formula & symmetry & case & theory & remark & result \\
\hline
gaseous AlI3 & - & name: aluminium triiodide & ωB97M-V without VV10//ωB97X-D3(BJ) & not checked against measurements & mean static electronic polarizability ⟨α⟩ 19.4 Å³ \\
HfO2 (monoclinic, (010) orientation) between TiN(001) electrode layers & - & O atom (bonded to 3 Hf at 2.06 to 2.16 Å; 4.4 Å into the monoclinic HfO2(010) from the electrode's outer plane) in a stack & PBEsol ΔSCF on r²SCAN geometries & atoms' shifts narrowly missed their lab check; one small model of the interface; the stack has a lower, rebuilt form; the shift's zero is unsure by a few tenths of an eV & EB − ⟨EB⟩ for O 1s (average taken in monoclinic HfO2(010), 3–5.5 Å from the metal) 0.10 eV; initial-state component of the O 1s binding-energy shift, referenced to the average peak position in m-HfO2(010) between 3 and 5.5 Å from the metal 0.02 eV; core-hole screening contribution to the O 1s binding-energy shift, referenced to the mean line in monoclinic HfO2(010) between 3 and 5.5 Å from the metal 0.08 eV \\
the first intermediate in the aqueous cleavage of the Ge-Si bond of Ge(OSiH3)(SiH3)2-SiH3 (a cluster model of SiGe under its native oxide) by OH⁻ & - & 3 further explicit waters, etchant at 1 mol/L, associative path; at this point: adduct & ωB97M-V/SMD//B3LYP-D4 & - & Wiberg index of the scissile Ge–Si bond to the leaving group 0.97; intrinsic atomic orbital partial charge on the central germanium atom 0.32 e; net atomic charge of the leaving Si from IAO population analysis 0.45 e \\
Bi adsorbed on free-standing monolayer 1T-HfSe2 & - & - & r²SCAN+rVV10 & - & favored charge state with the Fermi energy at the gap centre 1 e \\
substitutional defect Bi_Mo in an unsupported 2H-MoS2 sheet one monolayer thick & - & - & hybrid DFT (HSE06) & such values missed their lab check & (2−/1−) CTL above the VBM 2.47 eV; (2−/1−) CTL below the CBM -0.25 eV; absolute (-1/-2) transition level (vacuum level = 0) -3.91 eV \\
beta-Si3N4 & - & substitutional Ca impurity at the Si site, net charge -2 e & DFT-PBEsol & its small supercell probably lowers the symmetry & on-site force constant of Ca along the softest direction 14.1 eV/Å²; intermediate principal value of the onsite force-constant tensor Φii of the calcium atom 17.9 eV/Å²; maximum principal value of the onsite force-constant tensor Φii of the calcium atom 23.1 eV/Å² \\
low-density a-InGaZnO4 model with ρ = 5.53 g·cm⁻³ & - & H atom (of a hydroxyl; nearest O at 0.982 and 1.89 Å; its O has In at 2.13 Å (which has 5 O), In at 2.16 Å (6 O)) at interstitial H (charge -1; as a hydroxyl; nearest metals Zn at 2.3 Å, In at 2.5 Å, In at 2.6 Å, In at 3.0 Å and Ga at 3.5 Å) & DFT (r2SCAN) & such values missed their lab check, which had only other elements; a learned potential made the glass; metals trap two of the electrons, and in HSE06 such forms are almost never as stable as charge +1; includes a lasting rearrangement of the glass & NQCC C_Q for ²H 0.241 MHz; asymmetry parameter η of the electric field gradient tensor 0.03 \\
amorphous In-Zn oxide (In:Zn = 1:3) & - & O atom (bonded to 1 In and 3 Zn at 1.95 to 2.22 Å), defect-free, quenched sample 2 & HSE06 on r²SCAN geometries & such values missed their lab check; a learned potential made the glass & ¹⁷O quadrupole coupling constant (C_Q) 1.62 MHz \\
wz-Al0.67Sc0.33N with a cation-site In concentration of 12.5% & - & fully relaxed, single Al26Sc16In6N48 SQS & DFT (r2SCAN) & - & longitudinal bulk acoustic wave velocity along the c axis, open circuit 8.01 km/s \\
wurtzite Al0.67Sc0.33N(0001) film sandwiched between two Pt(111) electrodes under short-circuit boundary conditions & - & 8 cation planes thick, ordered alloy with zigzag chains of the rarer cation, fcc Pt strained to fit the film, abrupt single-domain model, with Mg in place of all the outermost cations at its top interface, polarized toward the top interface, polarity named as it started, planes counted from the interface that the polarization points away from & r²SCAN+rVV10 & not checked against measurements; the film didn't stay uniform, so its phase and any polarization are only the starting ones & N(EF) in cation plane 7 0.015 per eV per cation; N(EF) in cation plane 8 0.0072 per eV per cation \\
cuprostibite (Cu2Sb) & - & (100)-oriented single crystal, current in the (100) plane at 90° to [010], completely diffuse boundary scattering at the surfaces & r²SCAN + a Boltzmann size-effect model & not checked against measurements; its bulk resistivity comes from a calculation that missed its lab check & line resistivity at 295 K (5 nm CD, aspect ratio 1) 46.7 μΩ·cm; line resistivity at 295 K (10 nm CD, aspect ratio 1) 28.3 μΩ·cm; line resistivity at 295 K (20 nm CD, aspect ratio 1) 19.2 μΩ·cm \\
clean GaN(0001)-2×2 with Ga adatoms & - & reaction CH4(g) → CH3* + H* (dissociative adsorption; CH3 goes to the Ga rest atom and H to the Ga adatom) at an adatom and the nearest rest atom (bare Ga and bare Ga), 1.05 nm² cell & transition-state theory on RPBE//r²SCAN+rVV10 & r2SCAN+rVV10 missed its lab check on barriers & decadic logarithm of the rate per available site in 1/s, from the gas phase over the barrier, at 1 Torr and 700 °C -4.9; decadic logarithm of the rate per available site in 1/s, from the gas phase over the barrier, at 1 Torr and 900 °C -3.4; decadic logarithm of the rate per available site in 1/s, from the gas phase over the barrier, at 1 Torr and 1100 °C -2.3 \\
amorphous Al2O3 with 7.2 OH/nm² & - & reaction Mo(CO)6 → Mo(CO)5* + CO at a full inhibitor layer of HCOOH (bound by HCOOH + OH* → CHO2* + H2O; 4.5 per nm²), surface cell area 1.11 nm² & ωB97M-V//r²SCAN+rVV10 & not checked against measurements; from a constrained structure, not a true saddle; one patch of a glass that a learned potential made; the slab has a lower form & ETS − E(separated reactants) 1.63 eV; activation barrier from the adsorbed state 2.27 eV \\
breaking of the silicon-silicon bond in Si(OH)3-SiH2OH (a molecular model of silicon) by the F⁻ ion in water & - & 3 extra explicit H2O, [etchant] = 1 M, associative pathway & B3LYP-D4/C-PCM & this method missed its lab check; a lower path may exist & Gibbs free energy rise ΔG (25 °C, between the two barrier-defining points of ωB97M-V) 76.1 kJ/mol \\
a 6-atom Au cluster on bare tetragonal W2N(001), of the β-Mo2N type & - & lowest flat-lying form & DFT-PBEsol & the surface is metastable, as it has a lower form; the flat form isn't level & shortest intracluster Au–Au distance 2.62 Å; minimum distance to surface W atoms 2.68 Å; total Bader charge of the cluster -2.61 e; net Hirshfeld spin moment of the cluster 0.0 Bohr magnetons; cluster–substrate binding energy excluding the relaxation of the detached cluster (positive = bound) 15.30 eV \\
monoclinic HfO2 & P21/c & interstitial B, in its lowest form at each charge & DFT (r2SCAN) & not checked against measurements & minimum principal component of the elastic dipole tensor, charge state -1, Fermi level at the valence band maximum (positive for expansion) 0.2 eV; intermediate principal value of the elastic dipole tensor (positive = expansive) for charge state -1, Fermi level at the VBM 7.9 eV; P_max(q = -1, EF = E_VBM), largest eigenvalue of the elastic dipole tensor (positive = expansion) 16.0 eV \\
adsorbed HI on Si-terminated TaSi2(10-12) carrying 6.5 pre-adsorbed I per nm² & - & supercell area of 1.53 nm² & RPBE//rev-vdW-DF2 & the same calculation in rev-vdW-DF2 missed its lab check on clean surfaces; the surface itself rearranges; an adsorbed state may be short-lived; the search may have missed a lower arrangement of the layer & adsorption energy ΔE_ads (exothermic negative) 0.07 eV; coverage-induced change in adsorption energy from the clean surface (positive if weaker) 0.03 eV \\
homogeneous gas reaction in which TiF4 and AlCl3 swap ligands to yield TiClF3 and AlCl2F & - & - & ωB97X-D3(BJ) & - & ΔrS(298 K, 1 bar) 20.1 J/(mol K); reaction zero-point energy change ΔE_ZPE 0.2 kJ/mol \\
gaseous SiMe3(OH) & - & name: hydroxytrimethylsilane & ωB97M-V//ωB97X-D3(BJ) & - & C 2p character of the orbital vacated on vertical ionization 54 %; O 2p character of the orbital vacated on vertical ionization 27 %; Si 3p character of the orbital vacated on vertical ionization 7 %; H 1s character of the orbital vacated on vertical ionization 6 %; rms radius of the orbital vacated by ionization without geometry relaxation 1.9 Å \\
Zn substituting for one Co atom at a depth of 3.0 Å in Co/Si-terminated CoSi(100) & - & - & RPBE on rescaled rev-vdW-DF2 geometries & the same calculation in rev-vdW-DF2 missed its lab check on pure metals; the clean slab may be magnetic & substitution energy of Zn for Co relative to solid Zn and ferromagnetic bulk Co 1.73 eV \\
polar dissociation of an isolated NbF5(PH3) molecule to NbF5⁻ and PH3⁺ by electron impact & - & - & r²SCAN-D4//ωB97X-D3(BJ) & not checked against measurements & thermochemical threshold Eth(0 K) 8.61 eV \\
wurtzite Al0.75Sc0.25N with Be on 12.5% of the cation sites and compensating vacancies on 4.17% of the N sites & - & fully relaxed, single Al30Sc12Be6N46 SQS & r²SCAN+rVV10 & not checked against measurements & cell length a 3.203 Å; c-axis length 4.961 Å \\
gas-phase dissociative electron attachment e⁻ + Si(nPr)Cl2 → SiCl2 + nPr⁻ & - & - & B2GP-PLYP-D3(BJ)//ωB97X-D3(BJ) & not checked against measurements & thermochemical threshold Eth(0 K) 2.07 eV \\
L12 Al3Sc(111) / 11 atomic planes of N-terminated rock-salt TiN(111) / L12 Al3Sc(111) junction & - & stacked bottom to top, 1:4:1 surface unit cells, max. strain 2.3%, parallel close-packed directions, aligned electrodes & LAK + Landauer transport & the same calculation in r2SCAN missed its lab check on sharp joins of pure metals; an idealized interface & ASR (area-specific resistance) 5.01 fΩ m²; ⟨R⟩, average electron reflection probability 73.0 %; conductance per area from the Landauer formula 0.1457 ×10¹⁵ S/m² \\